DFT (PBE) run on SnGe4C (P3m1), Ga substituting for Sn, 1 in 4 (remark: doubtful: it includes the strain energy of another functional's geometry) finished: substitution energy = -0.69 eV